compound & space group & system & method & median free path (heat carriers) [nm] & median speed (heat carriers) [km/s] & median lifetime (heat carriers) [ps] \\
\hline
Ba3Co2RuO9 & #8 & for T = 300 K & r²SCAN+U & 26 & 2.7 & 10 \\
zinc tin arsenide & #160 & for T = 600 K & r²SCAN+rVV10 & 75 & 2.2 & 36 \\
AlB2-type manganese diboride & #191 & for T = 300 K & r2SCAN meta-GGA & 190 & 4.8 & 40 \\
lanthanum fluoride sulfide & #194 & for T = 600 K & r2SCAN meta-GGA & 4.9 & 2.6 & 2.0 \\
L12-ordered CoPt3 & - & for T = 300 K & r2SCAN meta-GGA & 15 & 2.0 & 6.8 \\
FePt2O6 & #162 & for T = 300 K & r2SCAN meta-GGA & 26 & 2.5 & 10 \\
magnesium thioaluminate & #62 & for T = 300 K & r2SCAN meta-GGA & 33 & 3.6 & 7.9 \\
BiAlSeCl4 & I-4 & at 300 K & r²SCAN+rVV10 & 13 & 1.3 & 7.1 \\
MnSnGeO6 & P42nm & at 600 K & r²SCAN+U & 31 & 4.1 & 6.9 \\
Ag2CdSiSeS3 & #8 & for T = 300 K & r2SCAN meta-GGA & 14 & 1.5 & 8.3 \\
SrLaFeSnO6 & #7 & for T = 600 K & r²SCAN+U & 27 & 3.2 & 6.2 \\
Ag3NbTe4 & #215 & for T = 600 K & r²SCAN+rVV10 & 44 & 1.1 & 33 \\